Simulation summary

Crystal	Space group	Case	Theory	Result
Gd2WO6	P212121	(010) surface, ending in Gd over O	DFT (r2SCAN)	site-projected magnetic moment of the outermost Gd atoms 6.80 Bohr magnetons
hexagonal Y-Pt-In compound YPt<sub>4</sub>In<sub>4</sub>	P6<sub>3</sub>/mmc	neutral yttrium vacancy (V<sub>Y</sub>), Y-rich	DFT (r2SCAN)	defect formation energy 4.93 eV